First-principles data

HSE gives MgCdTe2 (Cm) a theoretical E_gap of 2.39 eV.

HSE predicts that RbCr5Se8 (C2/m) has a theoretical E_gap of 0.92 eV.

r2SCAN+U gives CdPuF5 (C2/c, monoclinic) a theoretical E_gap of 1.84 eV.

HSE gives Ni2RhS4 (P-1) a theoretical E_gap of 0.00 eV.

HSE gives KZnScF6 (Imma, orthorhombic) a theoretical E_gap of 6.90 eV.

r²SCAN predicts that BaZn2(PO4)2 (P2_1/c, monoclinic) has a theoretical E_gap of 4.81 eV.

HSE predicts that KTlCu2Cl4 (I222, orthorhombic) has a theoretical E_gap of 3.92 eV.

HSE predicts that Ta3SIBr6 (P3m1, trigonal) has a theoretical E_gap of 1.58 eV.

r²SCAN gives Y2ScAg2 (P4/mbm, tetragonal) a theoretical E_gap of 0.00 eV.

r²SCAN predicts that Sc3Mg3Co (Fd-3m, cubic) has a theoretical E_gap of 0.00 eV.

GW (G0W0@r2SCAN) gives CaPtO3 (Cmcm) a theoretical E_gap of 3.04 eV.

HSE predicts that gamma-KNO3 has a theoretical E_gap of 5.12 eV.

r²SCAN gives PaMnH6 (R-3m, rhombohedral) a theoretical E_gap of 0.57 eV.

HSE predicts that Ca8BiAs5 (I-4, tetragonal) has a theoretical E_gap of 0.00 eV.

HSE predicts that KHo2CuSe4 (Cmcm, orthorhombic) (remark: 4f levels left out) has a theoretical E_gap of 1.67 eV.

HSE predicts that Sc4BBr5 (C2/m) has a theoretical E_gap of 0.00 eV.